A Ga atom (bonded to 4 O; 3.49 Å from the defect) at an O vacancy holding one H (charge -1; as H on metal; the missing O was bonded to 3 Ga; nearest metals Ga at 1.6 Å, Ga at 1.7 Å, Ga at 2.2 Å, Zn at 3.3 Å and Ga at 3.5 Å) in amorphous Ga-Zn oxide (Ga:Zn = 2:1) was studied in r2SCAN (remark: not checked against measurements; a learned potential made the glass; metals trap two of the electrons; without the cell's charged background, about 0.2 eV higher per unit of positive charge; with the core hole its sign may differ), where its initial-state Ga 1s binding-energy shift (relative to its element's mean in the defect-free film) equals 0.06 eV and its initial-state Ga 1s binding-energy shift (relative to the same atom without the defect) equals -0.07 eV. Within rev-vdW-DF2, TaH3(cyclo[CCHCHCHCH])Cp adsorbed on N-terminated ε-TaN(10-11) (remark: an adsorbate's ring lies on the surface, and has nearly left its metal) is found to have a C-H bond length within the adsorbate of 1.15 Å and a longest Ta-H bond length within the adsorbate of 2.00 Å. The band of the antisymmetric Si-C stretch of CH3 bonded to Si (mixed with the rock of CH3 bonded to Si; motion of the slab's own bonds; one mode per cell) at the reacting site before the step O-H* + HfCl4 → O-HfCl3* + HCl on α-cristobalite SiO2(101) with 2.4 OSiMe3 and 2.4 OH per nm² (1.6 nm² cell) was studied in rev-vdW-DF2 (remark: such values missed their lab check in r2SCAN+rVV10; one of several forms of this termination; less sure, as it couples to atoms that were held), where its harmonic wavenumber equals 776 cm-1. Within rev-vdW-DF2, an ordered monolayer of the thiol C6H6S (R-SH → RS* + H*, R = phenyl, H* on a surface anion) on bare tetragonal SrTiO3(001), SrO-ended (grafting density 3.3 molecules/nm², 1 per simulation cell) (remark: this kind of calculation missed its lab check; such changes were mostly too negative) is found to have a change in work function on coating (the step in the vacuum level, with no band bending) of 2.92 eV. The Zn-Ca pair (Zn$_{Ga}$–Ca$_{Ga}$) in α-gallium mononitride (charge -1, spin 1/2, about Cs symmetry, nucleus: Ga with 4 N at 1.92 to 1.94 Å, 1.92 Å from the atom with the most spin, mean of 2 alike) was studied in PBEsol on HSE06 geometries, where its quadrupole coupling eQVzz/h of ⁶⁹Ga equals 7.75 MHz and its net spin on the atom (in its Voronoi cell) equals -0.002 electrons. An O atom (bonded to 2 In and 1 Ga; to 2 In and 2 Ga without the defect; 3.37 Å from the defect) at an O vacancy (charge +2; the missing O was bonded to 3 Ga; nearest metals Ga at 1.9 Å, Ga at 2.1 Å, Ga at 2.4 Å, Ga at 3.1 Å and In at 3.3 Å) in amorphous InGaO_x (In/Ga = 1/2) was studied in r2SCAN (remark: not checked against measurements; a learned potential made the glass; without the cell's charged background, about 0.2 eV higher per unit of positive charge; with the core hole its sign may differ), where its initial-state O 1s binding-energy shift (relative to its element's mean in the defect-free film) equals 0.22 eV and its initial-state O 1s binding-energy shift (relative to the same atom without the defect) equals -0.42 eV. the Mn_3 cluster on a 1T-HfS$_{2}$ monolayer (unreacted with the surface) was studied in r²SCAN+rVV10 (remark: this method missed its lab check; its magnetic state differs between methods; the flat form isn't level), where its energy of the heaped or upright form less the flat-lying form equals 0.05 eV. Zn-Hf codoped zincblende Al$_{0.75}$Sc$_{0.25}$N with 2.08% and 2.08% of the cations replaced, respectively (no applied stress, one SQS realization with cell contents Al$_{34}$Sc$_{12}$HfZnN$_{48}$) was studied in r²SCAN+rVV10 (remark: not checked against measurements), where its energy relative to the wurtzite phase equals 106.0 meV per formula unit. Na substituting for Al in wurtzite aluminium nitride (charge -1, spin 1/2, about Cs symmetry, nucleus: Al with 4 N at 1.87 to 1.91 Å, 1.91 Å from the atom with the most spin) was studied in HSE06, where its quadrupole coupling eQVzz/h of ²⁷Al equals 6.28 MHz, its field-gradient asymmetry η equals 0.29, its net spin on the atom (in its Voronoi cell) equals 0.000 electrons, its net s spin on the atom (in its PAW sphere) equals -0.003 electrons, its net p spin on the atom (in its PAW sphere) equals -0.005 electrons and its net d spin on the atom (in its PAW sphere) equals 0.004 electrons. Within r²SCAN+rVV10//rev-vdW-DF2, SiBr$_{3}$(ads) on the mixed Sc–Si termination of ScSi(010) (unit cell edges c < a < b) (remark: the same calculation in rev-vdW-DF2 missed its lab check) is found to have a formation energy (against HBr(g), SiH4(g) and H2(g)) of -5.00 eV. Within r2SCAN, the H-Ca pair (H$_{i}$–Ca$_{La}$) in rhombohedral lanthanum aluminium oxide (charge 0, C1 symmetry, local vibrational mode: the highest of 3, mainly a stretch of O-H) (remark: rough, as the stretch pulls hard on its neighbours) is found to have an isotope shift of the harmonic wavenumber (D in place of the defect's H) of -870.9 cm-1, a harmonic H/D wavenumber ratio (D in place of the defect's H) of 1.372 and an isotope shift of the harmonic wavenumber (¹⁸O in place of ¹⁶O at an O 0.99 Å from the defect's H) of -10.8 cm-1. Within binary-encounter-Bethe (BEB) theory on G0W0 levels//ωB97X-D3(BJ), gaseous thd (name: the neutral radical of the 2,2,6,6-tetramethyl-3,5-heptanedionato ligand) (remark: not checked against measurements) is found to have a total electron-impact ionization cross section at 10 eV of 0.0494 Å², a total electron-impact ionization cross section at 12 eV of 0.543 Å², a total electron-impact ionization cross section at 15 eV of 3.07 Å², a total electron-impact ionization cross section at 20 eV of 9.93 Å², a total electron-impact ionization cross section at 30 eV of 20.5 Å² and a total electron-impact ionization cross section at 50 eV of 29.5 Å². the aqueous cleavage of the Si-N bond of Si(NH2)2-NH in the ring Si(NH2)2NH(SiH2NH)3 (a cluster model of silicon nitride) by H3PO4 (3 further explicit waters, etchant at 1 mol/L, associative path) was studied in ωB97M-V/C-PCM//B3LYP-D4 (remark: this method missed its lab check; ωB97M-V's Si-N barriers are far below those from measured etch rates), where its Gibbs energy barrier at 25 °C (largest rise from the reactants or any minimum reached first) equals 37.2 kJ/mol and its log10 of the Eyring rate per bond in s⁻¹ (25 °C, 1 mol/L of etchant) equals 6.3. acetic acid adsorbed on hydroxylated α-Al2O3(0001), with 5.1 terminal OH and 5.1 bridging OH per nm² (coverage 0.73 per nm², intact) was studied in r²SCAN+rVV10 (remark: not checked against measurements; a bond of the surface opens), where its adsorption energy (negative if bound) equals -1.54 eV. a layer of atomically adsorbed O on the TiSi(210) face terminated by both Si and Ti (axes b < c < a, 10.3 O atoms/nm²) was studied in rev-vdW-DF2 (remark: this method missed its lab check on pure metals), where its mean adsorption energy per O atom (O taken from gaseous H2O minus H2, negative if exothermic) equals -1.45 eV. Within r2SCAN, a Ga atom (bonded to 4 O; 3.82 Å from the defect) at an O vacancy (charge 0; the missing O was bonded to 2 Ga and 1 Zn; nearest metals Ga at 1.2 Å, Ga at 1.6 Å, Zn at 2.1 Å, Zn at 2.8 Å and Ga at 3.2 Å) in amorphous GaZnO_x (Ga/Zn = 1/1) (remark: such values missed their lab check; a learned potential made the glass; the sign means little, as η is near 1) is found to have a quadrupole coupling C_Q of ⁷¹Ga of 19.9 MHz and a field-gradient asymmetry η of 0.92. Within harmonic transition-state theory on r²SCAN+rVV10//rev-vdW-DF2, *BCl$_{3}$ → *BCl$_{2}$ + *Cl over Rh(100) (remark: the same calculation in rev-vdW-DF2 missed its lab check on barriers) is found to have a log10 of the forward rate constant in s⁻¹ (200 °C) of 12.1, a log10 of the forward rate constant in s⁻¹ (300 °C) of 12.3, a log10 of the forward rate constant in s⁻¹ (400 °C) of 12.4, a log10 of the backward rate constant in s⁻¹ (300 °C, per site at unit coverages) of 1.8 and a log10 of the reaction probability per collision from the gas (300 °C) of 0.0. A Cl atom (bonded to 2 Hf of the surface) of reacted TaCl5 (split into Cl4Ta (on Hf and O) and Cl (on Hf)) on clean monoclinic HfO$_{2}$(001) surface (surface concentration Γ = 0.95 nm⁻²) was studied in r²SCAN on r²SCAN+rVV10 geometries (remark: the surface is metastable, as it has a lower form; other products may be lower), where its Bader charge of Cl (ground state) equals -0.70 e, its Bader charge of Cl (with the core hole, counting its charge) equals 0.01 e and its adsorbate's gain of Bader electrons with the core hole (which overstates the charge transfer) equals 0.19. Within PBEsol, the band of the antisymmetric deformation of CH3 bonded to O (2 modes per cell) at the reacting site before the step OMe* + H* → MeOH (earlier: MeOH dissociates at a bond to H) on clean (111) surface of iridium (1.0 nm² per periodic cell) (remark: such values missed their lab check in r2SCAN+rVV10) is found to have a harmonic wavenumber (intensity-weighted mean) of 1270 cm-1. Within r2SCAN, Be substituting for Al at the Al core of a 30° Shockley partial in aluminium antimonide (space group F$\bar{4}$3m, cubic) (Burgers vector 1/6⟨112⟩, line along ⟨110⟩, glide plane (111), core structure: glide set, with its core atoms paired along the line, one defect per 17.5 Å of line) (remark: not checked against measurements; includes the potential of a charged line, which depends on the cell) is found to have a transition level above the bulk valence band (+1/-1, at the core) of 0.62 eV. Within r²SCAN+rVV10, a gain peak (mostly the antisymmetric deformation of CH3 bonded to N) in the infrared difference spectrum (after less before, reacting groups only, field normal to the surface, 20 cm-1 line width) of the step Ti(NMe2)4 → Ti(NMe2)3* + NMe2* on clean (0001) surface of ruthenium (1.0 nm² per periodic cell) (remark: not checked against measurements; the product may have lower forms) is found to have an infrared intensity gained (per cell, as that of one line of the same height) of 5.0 km/mol. scission of SiH$_{3}$N(CH$_{3}$)$_{2}$* into N(CH$_{3}$)$_{2}$* and SiH$_{3}$* on Si-terminated WSi$_{2}$ (112) in its tetragonal form, precovered with 12.9 O atoms per nm² (slab cell with a surface area of 1.24 nm²) was studied in rev-vdW-DF2 (remark: this method missed its lab check on clean surfaces' barriers; the surface itself rearranges; may include a further rebuilding of the surface; it binds differently on the clean surface), where its energy of the transition state less that on the clean surface, both relative to the gas equals 1.02 eV. The Si-C pair (Si$_{B}$–C$_{B}$) in c-boron nitride (charge +1, spin 1/2, about Cs symmetry, nucleus: Si with 4 N at 1.63 to 1.69 Å, part of the defect, 2.84 Å from the atom with the most spin) was studied in DD-PBE0 on HSE06 geometries (remark: this charge is never the stable one; the isotropic part lacks core polarization), where its isotropic ²⁹Si hyperfine coupling a equals 6.50 MHz and its axial ²⁹Si hyperfine coupling b (A∥ = a + 2b) equals 0.58 MHz. Within RPBE on r²SCAN geometries, an In atom occupying an Ta site in amorphous Cu$_{50}$Ta$_{50}$ (site-averaged) (remark: not checked against measurements; a learned potential made the glass; only 2 sites gave a value) is found to have a substitution energy (against bulk In and bulk Ta) of 0.58 eV.